Computed values

With r²SCAN, we obtain for MgZrPd2Ga2 in P-3m1 a reflectance (450 nm) of 49 %, a reflectance (550 nm) of 44 %, a reflectance (633 nm) of 46 % and a reflectance (650 nm) of 48 %.
With r²SCAN, we obtain for CsRb(BF4)2 in R-3m an electron density of states mass of 0.57 m_e, an effective density of conduction states at 300 K of 1.1e+19 per cm³, a distance to the next conduction band of 1.58 eV, a hole mass of 26 m_e, a hole density of states mass of 31 m_e and an effective density of valence states at 300 K of 4.2e+21 per cm³.
Calculations on YAl2Sn2 in Cmcm with r²SCAN yield a computed band gap with spin-orbit coupling of 0.00 eV.
With r²SCAN, we obtain for Y2IrPdIn4 in Amm2 a permittivity at 633 nm (ε1) of -0.95 and a permittivity at 633 nm (ε2) of 18.
Calculations on CaLa2Zn9 in R-3m with r²SCAN yield a volume of 19 Å³ per atom.
With r²SCAN, we obtain for YTaB4 in P6/mmm a mean Bader basin volume (Y) of 13.3 Å³, a mean Bader basin volume (Ta) of 11.5 Å³ and a mean Bader basin volume (B) of 9.3 Å³.
Calculations on La2Mg3Sn2 in C2/m with r²SCAN yield an interband ε2 (3 eV) of 14 and an interband ε2 (5 eV) of 6.9.
With r2SCAN+rVV10, we obtain for Mn3CrSe8 in R-3m a states at the Fermi level per eV per atom of its element (Mn 3d) of 0.064, a states at the Fermi level per eV per atom of its element (Cr 3d) of 0.27 and a states at the Fermi level per eV per atom of its element (Se 4p) of 0.34.
With r2SCAN+rVV10, we obtain for La6RuIr2Br3 in C2/m a nearest neighbours (La–Ru) of 2.81 Å, a nearest neighbours (La–Ir) of 2.84 Å and a nearest neighbours (La–Br) of 3.34 Å.
Calculations on CeRh6Ge4 in P-6m2 with r²SCAN yield a mean Bader basin volume (Ce) of 19.1 Å³, a mean Bader basin volume (Rh) of 16.6 Å³ and a mean Bader basin volume (Ge) of 13.2 Å³.
With r²SCAN, we obtain for CaY3Ir in P2_1/m a states at the Fermi level per eV per atom of its element (Ca 3d) of 0.66, a states at the Fermi level per eV per atom of its element (Y 4d) of 0.87 and a states at the Fermi level per eV per atom of its element (Ir 5d) of 0.17.
With r²SCAN, we obtain for HfNb2Cr8Al in R3m a reflectance (450 nm) of 62 %, a reflectance (550 nm) of 65 %, a reflectance (633 nm) of 64 % and a reflectance (650 nm) of 64 %.
Calculations on Cs2Ce2PaS6 in C2/m with r2SCAN+rVV10 yield an electron density of states mass of 12 m_e, an effective density of conduction states at 300 K of 1e+21 per cm³, a distance to the next conduction band of its spin of 0.00 eV, a distance to the conduction bottom of the other spin of 0.26 eV, a hole mass of 15 m_e and a hole density of states mass of 7.1 m_e.
With r2SCAN+rVV10, we obtain for FrGdHgSe3 in Cmcm an energy above hull of 0.0 meV/atom, a density of 7.08 g/cm³ and a formation energy with spin-orbit coupling of -1.438 eV/atom.
Calculations on FeGe2O4 in Imma with HSE yield a computed band gap of 1.7 eV.
With r²SCAN, we obtain for Cr21Fe2C6 in Fm-3m an energy of formation of 0.1 eV per atom.
Calculations on CsTlTiF6 in P312 with r²SCAN yield an energy above hull of 52 meV/atom, a cohesive energy of 4.64 eV/atom, a density of 4.13 g/cm³ and a formation energy with spin-orbit coupling of -3.201 eV/atom.
With r2SCAN+rVV10, we obtain for In2Se in P-3m1 a nearest neighbours (In–Se) of 2.93 Å.
With r2SCAN+U+rVV10, we obtain for C10H32CoN6O16S2 in P-1 an other spins edge below the valence band top of 0.58 eV and an other spins edge above the conduction band bottom of 0.00 eV.
With r²SCAN, we obtain for Rh2IrGa3 in P4/mmm a volume of 14 Å³ per atom.
With r²SCAN, we obtain for BaAlTaO5 in C2/c an electron mass (at 2° from c) of 0.65 m_e, an electron mass (at 2° from the normal to the bc plane) of 13 m_e and an electron mass (along b) of 15 m_e.
With r2SCAN+U, we obtain for Mn7Si3O14 in P2_1 an energy above hull of 52 meV/atom and a density of 4.18 g/cm³.
Calculations on cubic double perovskite Ba2CaReO6 with r²SCAN yield a mean Bader charge (Ba) of 1.60 e, a mean Bader charge (Ca) of 1.56 e, a mean Bader charge (Re) of 2.85 e and a mean Bader charge (O) of -1.27 e.
With r²SCAN, we obtain for Sr3Ga2S6 in C2/c an energy of formation of -1.7 eV per atom.
With r2SCAN+U+rVV10, we obtain for K2MoO3(C2O4)·H2O in P2_1/c a net moment of 0.0 μB per atom.
With r2SCAN+rVV10 shifted to the HSE06 gap, we obtain for Tl2PmDyS4 in P2/m (remark: 4f levels left out) a computed onset above band gap of 0.98 eV, an onset of direct absorption at 10 per μm of 3.75 eV, a direct absorption at 589 nm of 0.00 per μm and an efficiency of an ideal solar cell 0.5 μm thick by direct absorption of 3.0 %.
With r2SCAN+U, we obtain for CrSnO4 in C2/m an electron mass (at 31° from [101]) of 0.61 m_e, an electron mass (along b) of 3.8 m_e and an electron mass (at 9° from [10−1]) of 5.8 m_e.
With r2SCAN+rVV10 shifted to the HSE06 gap, we obtain for SrInI2Br in Cmcm a refractive index at long wavelengths of 2.10, an electronic permittivity of 4.39, a refractive index at 589 nm of 2.19, a birefringence at long wavelengths of 0.026, a birefringence at 589 nm of 0.039 and a Abbe number of 15.
Calculations on MgMnVO4 in C222_1 with r2SCAN+U yield a distance to the next valence band of its spin of 0.00 eV.
Calculations on Ba3CeNi2O8 in P-3m1 with r2SCAN+U yield a net moment of 0.0 μB per atom.
Calculations on Y6RuIn3 in P21/m with r²SCAN yield a states at the Fermi level per eV per atom of its element (Y 4d) of 0.61, a states at the Fermi level per eV per atom of its element (Ru 4d) of 0.24, a states at the Fermi level per eV per atom of its element (In 5s) of 0.030 and a states at the Fermi level per eV per atom of its element (In 5p) of 0.26.
With r²SCAN, we obtain for Pd2Zn4GaAl in P-6m2 a bulk modulus of 119 GPa.